Fe2Se3 (iron(III) selenide) (R-3), collinear AFM, moments changing sign from one (10-10) plane to the next; r2SCAN; net spin moment: 0.0 μ_B/atom
NbZrTi2O8 (P422); r2SCAN; net spin moment: 0.1 μ_B/atom
MnRh2SeO8 (P2/m), lattice parameters set to MnRh2TeO8 values; PBEsol; net spin moment: 0.2 μ_B/atom
TaNbCo4 (P63mc), ferromagnetic order; WC; net spin moment: 0.1 μ_B/atom
CoNi3PbGe (P3m1); r2SCAN; net spin moment: 0.2 μ_B/atom
Cu4O3 (I41/amd), uniaxial strain ∥ [100]: -1.5%; r2SCAN; net spin moment: 0.3 μ_B/atom
L21 ZrCo2Ga; PBEsol+SOC; net spin moment: 0.2 μ_B/atom
CrNi7 (P4/mmm); HLE17; net spin moment: 0.9 μ_B/atom
MnRuIr4 (P2/m); r2SCAN; net spin moment: 0.4 μ_B/atom
MgMn2SSe2 (Imm2), lattice parameters set to MgZn2SSe2 values; PBEsol; net spin moment: 1.6 μ_B/atom
Bi2RuAlO6 (R-3), (0001)-plane biaxial strain: +1%; HSEsol; net spin moment: 0.1 μ_B/atom
Ce2HfN2S2 (I4/mmm); r2SCAN; net spin moment: 0.3 μ_B/atom
β-manganese dioxide (P42/mnm), (001)-plane biaxial strain: +1.5%; r2SCAN; net spin moment: 0.0 μ_B/atom
Cs2NaVI6 (P-3m1), +3% shear strain between [1-100] and [0001]; PBEsol; net spin moment: 0.2 μ_B/atom
Nb2Fe3Ni (R-3m), spins up-up-down; LDA (VWN); net spin moment: 0.0 μ_B/atom
RhCo6Pt (P-6m2); r2SCAN; net spin moment: 1.6 μ_B/atom
Fe7Co5PtNi (P4mm); N12; net spin moment: 2.0 μ_B/atom
Er2CCl2 (P-3m1); HSE06+D3(BJ); net spin moment: 1.2 μ_B/atom
LiRuC2O6 (R-3); WC; net spin moment: 0.1 μ_B/atom
NaLiMnS2 (Cm); PBEsol; net spin moment: 0.0 μ_B/atom
CuCoRhF6 (P312), spin-parallel state; LDA+U; net spin moment: 0.3 μ_B/atom
VRuCoAg (Pmmm); AM05; net spin moment: 0.2 μ_B/atom
Nb4Mn4Ru4Al3Ga (P-43m); optB88-vdW; net spin moment: 0.2 μ_B/atom
Co2Pt4AuPd (P4mm); LDA (VWN); net spin moment: 0.6 μ_B/atom
CoPt2Cu (P4/mmm); LDA; net spin moment: 0.6 μ_B/atom
BaEu4Y4 (I4/mmm); PBEsol; net spin moment: 3.3 μ_B/atom
HfTiZr4In4 (P4/m); PBEsol; net spin moment: 0.1 μ_B/atom
Ag2CoGeSe4 (Pmn21), spins 90° spiral; HSE06; net spin moment: 0.0 μ_B/atom
WFe2Ni (P4/mmm), (001)-plane biaxial strain: -1.6%; r2SCAN; net spin moment: 0.5 μ_B/atom
Mn5Fe4Rh (P4/mmm); optPBE-vdW; net spin moment: 1.6 μ_B/atom
TiVPtS6 (Cm), (010)-plane biaxial strain: -3%; BEEF-vdW; net spin moment: 0.1 μ_B/atom
Mn5Pt (Cmmm); PBEsol; net spin moment: 0.0 μ_B/atom